Calculations on CeTi2O6 [P-31m, trigonal] with DFT-r2SCAN yield a computed widest gap near the Fermi level of 1.896 eV and a computed gap between filled and empty levels of 1.896 eV. When CeTi2O6 (C2/m) is measured, the band gap is 2.7 eV.
With optB88-vdW, we obtain for the (1 0 1) Nb4GaGe surface [P4/mcc, tetragonal] (4.0 Å thick) (remark: doubtful: it includes the strain energy of another functional's geometry) a surface energy of 1.91 J/m².
With PBEsol+DMFT, we obtain for Hf3Cr3As2P [P-6, hexagonal] a largest lasting moment of a d shell in the paramagnet of 0.455 μB, a largest instantaneous moment of a d shell of 1.993 μB and a mass enhancement of the quasiparticles of 1.404.
Calculations on the (11-20) Ca4N2BrI surface [R-3m, rhombohedral] (7.4 Å thick) with rev-vdW-DF2 (remark: doubtful: it includes the strain energy of another functional's geometry) yield a surface energy of 0.84 J/m².
With DFT-r2SCAN, we obtain for the (0 1 0) LaCoC2 surface [Cc, monoclinic] (8.1 Å thick) an ionization potential of 2.86 eV.
Calculations on a neutral B interstitial in Sr2RuRhSi2 [P-4m2] (24-atom cell, from the pure elements) with DFT-HSE06 (remark: doubtful: it includes the strain energy of another functional's geometry) yield a defect formation energy of 1.22 eV.
With rev-vdW-DF2, we obtain for BaSn5Te6 [C2/m, monoclinic] (remark: doubtful) a mean electron mass of 0.13 electron masses.
Calculations on HfFe4Pd [F-43m, cubic] with MVS yield a density of states within about 0.4 eV of the Fermi level of 0.716 states/eV per atom, a spin polarisation near the Fermi level of -55.59 % and a largest spin moment on one atom of 2.662 μB.
Calculations on NbTi2Te6 [C2/m, monoclinic] with rVV10 yield an energy of formation of -0.53 eV per atom.
Calculations on a 2D sheet of CaFAt [P4/nmm, tetragonal] (1 monolayer) with r2SCAN+D4 yield a cleavage energy of 0.17 J/m².
With r2SCAN+D3(BJ), we obtain for the V(O)^{×} defect (site 3 of 4) in MgCu2P2O8 [C2, monoclinic] (52 atoms per supercell, pure elements as reference) (remark: doubtful: it includes the strain energy of another functional's geometry) a defect formation energy of 3.88 eV.
With vdW-DF2, we obtain for the (1 0 0) K2NaNbO4 surface [I-4, tetragonal] (5.7 Å thick) an ionization potential of 4.77 eV.
With HSE12s, we obtain for Cs2Li2CdHgSe4 [C222, orthorhombic] a mean electron mass of 0.21 electron masses.
Calculations on SrMg2PtGe [I4mm, tetragonal] with SG4 yield a volume of 22.2 Å³ per atom.
Calculations on the V(Se)^{×} defect (next to 3 Ba, 1 Ca and 2 Sr) in Ba2SrCaSe4 [P2/m, monoclinic] (calculated in a cell of 32 atoms) with DD-r2SCANH (remark: doubtful) yield a net spin moment of the cell of 0.000 μB.
Calculations on YZnGa2 [P4/mmm, tetragonal] with vdW-DF3-opt2 yield a density of states within about 0.4 eV of the Fermi level of 0.367 states/eV per atom.
With DFT-PBEsol, we obtain for the V(P)^{×} defect in sigma-nickel(II) pyrophosphate [P21/c, monoclinic] (calculated in a cell of 44 atoms) (remark: not the ground state; doubtful: the cell isn't fully relaxed) a computed gap between filled and empty levels of 0.116 eV.
Calculations on the In(Sn) defect in TiSnTe4 [I-4, tetragonal] (site fraction 1/5) with DFT-r2SCAN yield a computed widest gap near the Fermi level of 0.248 eV and a computed gap between filled and empty levels of 0.000 eV.
Calculations on the Kr(i)^{×} defect in Y2PtPd5 [Pbam, orthorhombic] (calculated in a cell of 32 atoms) with DFT-PBEsol yield a density of states within about 0.4 eV of the Fermi level of 0.420 states/eV per atom.
With DFT-HSE06, we obtain for Na substituting for Sr in Sr2Pt3Sn [R-3m] (1 in 8) a substitution energy of 0.69 eV.
With r2SCAN+SOC, we obtain for the (1 1 0) TiRuRhIn surface [F-43m, cubic] (8.8 Å thick) (remark: doubtful: it includes the strain energy of another functional's geometry) a surface energy of 2.02 J/m².
With DFT-PBEsol, we obtain for Cu4Al3 [R3] a volume of 12.7 Å³ per atom.
With PET-OMat-S (machine-learned potential), we obtain for the Ca(Sn)^{×} defect in Ca3Sn [P63/mmc, hexagonal] (Sn-rich environment, 24 atoms per supercell) a defect formation energy of 3.86 eV.
With GAM, we obtain for the (11-20) titanium digermanide surface [P6222, hexagonal] (10.6 Å thick) (remark: doubtful: it includes the strain energy of another functional's geometry) a surface energy of 1.75 J/m².
With DFT-PBEsol, we obtain for the C(N) defect (next to 3 Sc and 3 Zr) in Sc5Zr3N8 [R-3m, rhombohedral] (site fraction 1/16) a density of states within about 0.4 eV of the Fermi level of 0.185 states/eV per atom.
Calculations on the (1 0 0) CaNiCN surface [P4/nmm, tetragonal] (5.1 Å thick) with DFT-PBEsol (remark: doubtful) yield a density of states within about 0.2 eV of the Fermi level of 0.451 states/eV per atom.
Calculations on the Vac(Sr)^{×} defect (6-fold site) in Sr3VSi2O8 [P-3m1, trigonal] (calculated in a cell of 42 atoms) with DFT-PBEsol yield a net spin moment of the cell of 7 μB and a largest spin moment on one atom of 2.046 μB.
Calculations on a neutral P vacancy (7-fold site) in Ca3Mg2Cu2P4 [P-3m1] (33-atom cell) with B1WC (remark: doubtful) yield a net spin moment of the cell of 0.500 μB and a largest spin moment on one atom of 0.017 μB.
With optB88-vdW, we obtain for the In(Si) defect (9-fold site) in LaNi6Si4 [P-6m2, hexagonal] (site fraction 1/12) (remark: doubtful: it includes the strain energy of another functional's geometry) a substitution energy of 1.53 eV.
With MACE-MPA-0 (machine-learned potential), we obtain for In substituting for Pd (site 1 of 5) in NbPd14Zn [P4/mmm] (1 in 28) a substitution energy of -1.95 eV.
Calculations on the (110) surface of FeCo2Pt5Ni2 [P2/m] (6.9 Å film) with DFT-HSE06 (remark: doubtful: it includes the strain energy of another functional's geometry) yield a surface energy of 1.97 J/m².
With DFT-PBEsol, we obtain for a neutral At vacancy (1-fold site) in HfAt4 [P-1] (30-atom cell, Hf-rich) (remark: doubtful: it includes the strain energy of another functional's geometry) a defect formation energy of 1.01 eV.